{"formula": "glassy InGaZnO4", "case": "Ga atom (bonded to 5 O; 3.42 Å from the defect) at an O vacancy (charge +2; the missing O was bonded to 3 In; nearest metals In at 2.1 Å, In at 2.2 Å, In at 2.4 Å, Ga at 3.2 Å and In at 3.3 Å)", "xc": "LAK on r2SCAN geometries", "remark": "such values missed their lab check; a learned potential made the glass", "quadrupole coupling C_Q of ⁷¹Ga [MHz]": -21.1}
{"formula": "amorphous In-Ga mixed oxide with a molar In-to-Ga ratio of 2:1", "case": "O atom (bonded to 3 In and 1 Ga; 2.90 Å from the defect) at an O vacancy holding one H (charge +1; as H on metal; the missing O was bonded to 2 In and 1 Ga; nearest metals Ga at 1.9 Å, In at 2.1 Å, In at 2.7 Å, In at 3.3 Å and In at 3.5 Å)", "xc": "LAK on r2SCAN geometries", "remark": "such values missed their lab check; a learned potential made the glass; the sign means little, as η is near 1", "quadrupole coupling C_Q of ¹⁷O [MHz]": -1.21}
{"formula": "As dangling bond (backed by one As, one Ga and one In) with added O near the interface of Al2O3 on As-terminated In0.5Ga0.5As(001)", "case": "0.9 Å below the upper Al2O3/As-terminated In0.5Ga0.5As(001) interface (interface 1), in the In0.5Ga0.5As", "xc": "HSE06", "remark": "one site in one model; the carrier is trapped on other atoms nearby; the site was built around H, so may be tight; a lower structure may be missing; the passivant also bonds to other atoms; not checked against measurements", "binding energy (positive if bound) relative to a free O atom (charge 0 before and after) [eV]": 4.37, "binding energy (positive if bound) relative to a free O atom (Fermi level at the VBM of In0.5Ga0.5As) [eV]": 5.31}
{"formula": "GeS2 with an amorphous structure", "case": "reaction Ge-S + HBr → Ge-Br + H-S of one molecule with one Ge-S bond, single typical site: bond length 2.21 Å, Ge under attack with 4 S neighbors, departing S with 2 Ge neighbors and a bond angle of 98°", "xc": "PBE0-D3(BJ) on r2SCAN+rVV10 geometries", "remark": "the same calculation in r2SCAN+rVV10 missed its lab check on reaction energies; a learned potential made the glass; other bonds change too", "reaction energy (from the free gas and the empty glass, negative if favourable) [eV]": -0.12}